Simulation summary

DFT-HSE06 gives ordered Mg0.75Cd0.25Se (space group P-43m, cubic) a theoretical band gap E_g of 2.97 eV.
PBEsol+DMFT predicts that a neutral vacant Mn site (Vac(Mn)) (11-fold site) in CaMn6As4 (space group P-6m2, hexagonal) (simulation box of 33 atoms) (remark: not the ground state) has a maximum long-time d-shell magnetic moment in the paramagnetic phase of 3.499 μ_B and a highest instantaneous on-site magnetic moment of the d electrons of 3.663 μ_B.
r2SCAN+SOC gives an Au-on-Al substitution (Au(Al)) in fluorite-type PtAl2 (1 in every 16 substituted) a density of electronic states g(E) within roughly 0.4 eV on either side of the Fermi level of 0.376 states/eV per atom.
SevenNet-0 (machine-learned potential) gives Ta4FeRh (space group P4/mcc, tetragonal) an elastic stiffness c44 of 40.86 GPa, a Hill-averaged Poisson ratio of 0.423, an aggregate compressional wave velocity V_P of 4.349 km s⁻¹, a S-wave velocity of the polycrystalline material of 1.591 km s⁻¹ and a θ_D from elastic constants of 211.7 K.
vdW-DF3-opt2 predicts that the (110) surface of Ba3Sc2Bi4 (space group C2/m) (13.8 Å film) (remark: doubtful: it includes the strain energy of another functional's geometry) has a surface energy γ of 0.61 J m-2.
DFT-PBEsol predicts that N substituting for O (3-fold site) in CaH12O6Cl2 (space group P321) (1 in 12) has a substitutional energy of 4.39 eV.
optB86b-vdW predicts that a Ge-on-C substitution (Ge(C)) (next to 6 V) in NbVC (space group P3m1, trigonal) (1 in every 12 substituted) has a density of electronic states g(E) within roughly 0.4 eV on either side of the Fermi level of 0.683 states/eV per atom.
N12 gives BaPd2P (space group I4_1/amd, tetragonal) a density of electronic states g(E) within roughly 0.4 eV on either side of the Fermi level of 0.396 states/eV per atom.
HISS gives Rb(001) (space group I4/mmm, tetragonal) (slab thickness = 21.3 Å) a density of electronic states g(E) within roughly 0.2 eV on either side of the Fermi level of 0.907 states/eV per atom.
DFT-r2SCAN predicts that W4Ni11Pt (space group I-42m, tetragonal) has a lattice parameter a of 6.481 Å and a c-axis length of 9.247 Å.
DFT-r2SCAN gives Y4Ru3Ni(100) (space group I4/mmm, tetragonal) (slab thickness = 9.5 Å) a density of electronic states g(E) within roughly 0.2 eV on either side of the Fermi level of 0.810 states/eV per atom.
DFT-r2SCAN gives a Fe-on-Co substitution (Fe(Co)) (site 4 of 5) in Co5Pt7 (space group Cm, monoclinic) (1 in every 15 substituted) a density of electronic states g(E) within roughly 0.4 eV on either side of the Fermi level of 0.801 states/eV per atom, a spin polarisation near the Fermi level of -45.52 %, a net spin magnetisation per cell of 38.42 μ_B and a largest on-site spin moment of 3.270 μ_B.